First-principles data

With transition-state theory on r2SCAN+rVV10, we obtain for the reaction MoOF4 → MoOF4* (between the inhibitors) at a full inhibitor layer of butanethiol (bound by BuSH → C4H9S* + ½ H2; 5.9 per nm²), less one molecule per cell, on bare Mo(110) surface (1.54 nm² cell, gas at 10 Pa) (remark: not checked against measurements; from a constrained structure, not a true saddle; other bonds change too; the adsorbed precursor is ionized, so this holds only at about one per cell; the inhibitors move aside, over an unknown barrier; the top may be a constrained point on the way into the layer; with estimated vibrations) a log10 of the net rate per site in s⁻¹, ignoring competing reactions (250 °C) of 4.2, a log10 of the net rate per site in s⁻¹, ignoring competing reactions (400 °C) of 4.2 and a log10 of the net rate per site in s⁻¹, ignoring competing reactions (550 °C) of 4.1.
Calculations on the gas-phase reaction [VMe4]2 → 2 VMe4 with r2SCAN-D4//PBE0-D3(BJ) (remark: not checked against measurements; a ground state's spin is unsure; the dimer is a loose pair) yield a dissociation enthalpy at 298 K of 5.1 kJ/mol.
Calculations on the reaction O-H* + Hf(OiPr)4 → O-Hf(OiPr)3* + iPrOH (Hf(OiPr)4 = tetraisopropoxohafnium) on amorphous TiO₂ with 4.1 OH per 100 Å² of surface (1.46 nm² cell, gas at 10 Pa) with transition-state theory on HSE06-D3(BJ)//r2SCAN+rVV10 (remark: r2SCAN+rVV10 missed its lab check on sticking probabilities; includes a surface proton's move; no saddle was found; one patch of a glass that a learned potential made; the path is probably at a poor site) yield a log10 of the net rate per site in s⁻¹, ignoring competing reactions (150 °C) of 3.0, a log10 of the net rate per site in s⁻¹, ignoring competing reactions (250 °C) of 4.0, a log10 of the net rate per site in s⁻¹, ignoring competing reactions (350 °C) of 4.0 and a log10 of the net rate per site in s⁻¹, ignoring competing reactions (450 °C) of 4.0.
Calculations on a Ga atom (bonded to 5 O; to 6 O without the defect; 2.31 Å from the defect) at an O vacancy (charge 0; the missing O was bonded to 1 In and 3 Ga; nearest metals Ga at 1.8 Å, Ga at 2.3 Å, Ga at 2.3 Å, In at 2.4 Å and Ga at 3.6 Å) in amorphous form of InGaZnO₄ with DFT-r2SCAN (remark: such values missed their lab check; a learned potential made the glass; it may ionize in a larger cell) yield a quadrupole coupling C_Q of ⁷¹Ga of 16.5 MHz and a field-gradient asymmetry η of 0.33.
With DFT-r2SCAN, we obtain for the Si–C complex (Si_{Hf}–C_{O}) in ferroelectric orthorhombic hafnium dioxide (in its lowest form at each charge) (remark: not checked against measurements) a transition level above valence band (+1/-2) of 2.77 eV, a pressure coefficient of the transition level's height above the valence band (+1/-2) of 12 meV/GPa and a pressure coefficient of the transition level's depth below the conduction band (+1/-2) of -1 meV/GPa.
Calculations on the gas-phase reaction GaBr3 + H2S → GaBr2(SH) + HBr with PBE0-D3(BJ) (remark: not checked against measurements; the saddle lies below the separated products; the barrier from the reactants' complex may be much higher) yield an activation enthalpy at 298 K (one step, from separated reactants) of 8.2 kJ/mol and an activation entropy at 298 K and 1 bar (one step, from separated reactants) of -144 J/(mol K).
Calculations on a Si atom (bonded to 4 O at 1.59 to 1.63 Å; 5.5 Å into the amorphous SiO2 from the interface at the Si face (0001) of 4H-SiC) in a stack of SiO2 on the polar faces of 4H-SiC (model 4) with r2SCAN ΔSCF on HSE06 geometries (remark: atoms' shifts narrowly missed their lab check; one small model of the interface; the frozen core made Si's shifts 12% too large in test molecules; includes this model's interface dipole) yield a core-level Si 2p binding-energy shift (relative to the mean line inside the 4H-SiC) of 2.84 eV.
Calculations on the gas-phase reaction Zr(NMe2)3(SMe) → Zr(NMe2)3 + SMe with ωB97M(2)//PBE0-D3(BJ) (remark: not checked against measurements) yield a bond dissociation enthalpy at 298 K of 374.1 kJ/mol.
With DFT-r2SCAN, we obtain for a tantalum monocarbide(1 0 0) slab (Fm3̄m, no. 225) (15.6 Å slab, relaxed in the 1×1 cell, cut between atomic planes 2.23 Å apart, with Ta and C outermost on both sides, for the Ta atom 0.19 Å below the outermost atom) an outward displacement from the bulk site of -0.15 Å, a lateral displacement from the bulk site of 0.00 Å, a Bader charge of 1.94 e and a shortest Ta-C distance of 2.05 Å.
With optB86b-vdW on r2SCAN geometries, we obtain for Si on the Al site in titanium trialuminide (I4/mmm, no. 139) (the lowest of the inequivalent sites) (remark: not checked against measurements) a solution energy (against bulk Si and bulk Al) of -0.23 eV.
With transition-state theory on rev-vdW-DF2//r2SCAN+rVV10, we obtain for the reaction SbH3(g) → SbH2* + H* (dissociative adsorption) at the two atoms of one dimer (bare Si and bare Si) on clean Si(001)-2×1 (2.36 nm² cell) (remark: r2SCAN+rVV10 missed its lab check on barriers; a lower path may exist) a log10 of the rate constant of crossing the barrier in s⁻¹ (from the adsorbed state, 800 °C) of 10.5 and a log10 of the rate constant of crossing the barrier in s⁻¹ (from the adsorbed state, 1000 °C) of 10.8.
With DFT-r2SCAN, we obtain for Rh on the Ga site in zincblende gallium(III) arsenide a Bader charge of the Rh atom (defect charge +1) of -0.05 e, a Bader charge of the Rh atom (defect charge 0) of -0.10 e and a Bader charge of the Rh atom (defect charge -1) of -0.15 e.
Calculations on the aqueous cleavage of the Si-O bond of Si(OH)3-OB(OH)3⁻ (a cluster model of borosilicate glass) by water (helped by H3PO4) (3 further explicit waters, etchant at 1 mol/L, associative path) with r2SCAN-D4/SMD//B3LYP-D4 (remark: this method missed its lab check) yield a Gibbs energy barrier at 25 °C (largest rise from the reactants or any minimum reached first) of 72.5 kJ/mol and a log10 of the Eyring rate per bond in s⁻¹ (25 °C, 1 mol/L of etchant) of 0.1.
Calculations on Ir₇La₂ (R3̄m, no. 166) (r2SCAN structure) with DFT-r2SCAN yield a ballistic conductance per area (across the (0001) plane) of 0.377 ×10¹⁵ S/m², a ballistic conductance per area (across the (10-10) plane) of 0.495 ×10¹⁵ S/m², a ballistic conductance per area (across the (11-20) plane) of 0.506 ×10¹⁵ S/m² and a ballistic conductance per area (across the (10-11) plane) of 0.495 ×10¹⁵ S/m².
With optB88-vdW//rev-vdW-DF2, we obtain for N* on Ru(0001) with 7.9 pre-adsorbed F* per nm² (1.02 nm² cell) (remark: the same calculation in rev-vdW-DF2 missed its lab check on clean surfaces) a formation energy (against NH3(g) and H2(g)) of 0.12 eV and a change in adsorption energy from the clean surface (positive if weaker) of 0.50 eV.
With r2SCAN+rVV10, we obtain for the reaction 1/2 F2(g) → F(surface) on F/InP(110) with 4.1 F atoms nm⁻² adsorbed on the originally clean surface (1.47 nm² cell) (remark: this method missed its lab check on metals; a rebuilt layer, which a real surface needn't reach) a mean reaction energy (from zero up to this coverage) of -3.50 eV and a mean reaction energy (from 2.7 per nm² up to this coverage) of -3.60 eV.